Computed values

ordered LaGa1.5Al0.5 (Fmmm, #69) by r2SCAN -> volume-normalized absorption cross section of a small nanosphere in water (400–700 nm) 14 μm²/μm³, volume-normalized absorption cross section of a small nanosphere in water (700–1350 nm) 5.0 μm²/μm³
MgCoSi2O6 (Pbca) by r²SCAN+U -> cobalt 3d occupation number per atom 7.2, occupied Co 3d band center relative to the valence band maximum -2.28 eV, silicon 3p occupation number per atom 0.9, occupied Si 3p band center relative to the valence band maximum -5.11 eV, oxygen 2p occupation number per atom 5.2, occupied O 2p band center relative to the valence band maximum -3.34 eV
HfMoAl6 (P4/mmm, #123) by r2SCAN -> interband part of Im ε(ω) at a photon energy of 0.5 eV 7.6, interband part of Im ε(ω) at a photon energy of 0.75 eV 23, interband part of Im ε(ω) at a photon energy of 1 eV 21, interband part of Im ε(ω) at a photon energy of 1.25 eV 19, interband part of Im ε(ω) at a photon energy of 1.5 eV 23, interband part of Im ε(ω) at a photon energy of 2 eV 23
YFeSn3 (Amm2) by r2SCAN -> bare plasma frequency ω_pl 3.50 eV, rms band velocity at the Fermi level 5.22 ×10⁵ m/s, electrical resistivity times electron MFP 22.1 ×10⁻¹⁶ Ω m², minimum unscreened plasma frequency 2.90 eV, maximum Drude plasma frequency 4.38 eV, best-axis ρλ 13.7 ×10⁻¹⁶ Ω m²
Cs2PdPoO6 (P-3m1) by r²SCAN shifted to the HSE06 gap -> static index of refraction (electronic only) 2.03, high-frequency dielectric constant 4.12, index of refraction at 589 nm 2.12, Δn (long-wavelength limit) 0.399, refractive-index anisotropy at 589 nm 0.475, V_d 14
TbNi2B2C (I4/mmm, #139) by r2SCAN -> bare plasma frequency ω_pl 4.74 eV, rms band velocity at the Fermi level 4.20 ×10⁵ m/s, electrical resistivity times electron MFP 10.2 ×10⁻¹⁶ Ω m², minimum unscreened plasma frequency 4.17 eV, maximum Drude plasma frequency 5.01 eV, best-axis ρλ 9.22 ×10⁻¹⁶ Ω m²
Ba2In6Ge3 (P-62m, #189) by r2SCAN -> principal EFG component V_zz at the Ba site -2.80 ×10²¹ V/m², EFG asymmetry parameter η at the Ba site 0.00, magnitude of e²qQ/h at the Ba site 16.0 MHz, position of the highest-frequency peak in the barium NQR spectrum 8.00 MHz, principal EFG component V_zz at the Ge site 7.30 ×10²¹ V/m², EFG asymmetry parameter η at the Ge site 0.80
Nb4C3As (P63/mmc) by r2SCAN -> worst-axis ρ_0λ 23.8 ×10⁻¹⁶ Ω m²